Crystal & Symmetry & Theory & Remark & Net magnetic moment [μB per atom] \\
\hline
ordered ScTa0.1Nb0.9O4 & C2 & DFT-r2SCAN & - & 0.00 \\
AlZnSbTe & P3m1 & r2SCAN+rVV10 & - & 0.00 \\
Zn2CuLuTe3Se & R3m & r2SCAN+rVV10 & - & 0.00 \\
Co2NbYSb2 & P-4m2 & DFT-r2SCAN & - & 0.00 \\
Al2Ga2CaAs4 & P-3m1 & DFT-r2SCAN & - & 0.00 \\
PbB2O3F2 & P31m & rev-vdW-DF2 & - & 0.00 \\
B5As4P & I-4m2 & DFT-HSE06 & - & 0.00 \\
Zn3TeS2 & Cc & DFT-r2SCAN & - & 0.00 \\
Ca2Sc6S9 & P-31m & r2SCAN+rVV10 & - & 0.00 \\
rhodium monoboride & F-43m & HSE06+D3 & - & 0.00 \\
cupric chloride & Pbam & r2SCAN+rVV10 & the magnetic order is undecided & 0.00 \\
WCrCoO6 & P312 & DFT-r2SCAN & the magnetic order is undecided & 0.33 \\